Simulation summary

| formula | space group | theory | isotropic shear modulus μ (Hill approximation) [GPa] | Hill Young's modulus E_H [GPa] | Hill-averaged Poisson ratio | polycrystalline longitudinal sound velocity [km/s] | speed of sound (shear waves, polycrystal) [km/s] | Debye temperature derived from elastic moduli [K] |
|---|---|---|---|---|---|---|---|---|
| BC2Sc2W2 | #1 | SevenNet-0 (machine-learned potential) | 56.30 | 148.0 | 0.314 | 4.949 | 2.577 | 358.1 |